single Ru adatom on the Cu(100) surface alloy with 25 at.% Pt in the outermost layer / RPBE (remark: not checked against measurements; a lower route may have been missed; the adatom is metastable, as it's lower once it enters or rearranges the surface; the added element's arrangement is assumed) / minimum activation energy for surface diffusion by hopping: 0.817 eV / exchange diffusion barrier with a surface atom: 0.687 eV